Crystal, Space group, System, Functional, Remark, Electron affinity (EA) [eV]
NaCoF3 (110) surface, "Cmcm, No. 63", 5.7 Å thick film, HSE06, -, 2.23
CaI2 (calcium iodide), -, "Se on the I site in a sheet, substituted fraction x = 1/24", HSE06, doubtful, 5.54
NaHgSe (010) surface, "C2/m, No. 12", 13.4 Å thick film, LDA, -, 3.55
FrInO2 (110) surface, "I-42d, No. 122", 20.2 Å thick film, MS-PBEl, doubtful: the cell may not be fully relaxed, 2.57
Mg2SeTe, I-42d, "(110) surface, 4.4 Å film", MS-B86bl, -, 2.63
ZrSn2S2Se4, -, freestanding sheet, HSE06, doubtful, 5.38
SnGeSeTe (11-20) surface, "R3m, No. 160", 4.2 Å thick film, WC, -, 3.88
Cd3Zn2SSe4, R3m, "(11-20) surface, 4.1 Å film", r2SCAN, -, 3.59
HgPb2Br4 (110) surface, "C2/m, No. 12", 12.7 Å thick film, PBEsol, -, 4.04
Cs2SnBrI3 (100) surface, "Immm, No. 71", 14.4 Å thick film, r2SCAN+D3(BJ), -, 3.10
SnGe3 (010) surface, "Imm2, No. 44", "H-passivated thin film, t = 6.8 Å", HSE06, -, 4.10
SrTa2O6 (strontium metatantalate), "C2/m, No. 12", "(010) face, 3.9 Å thick film", HSE06, -, 3.15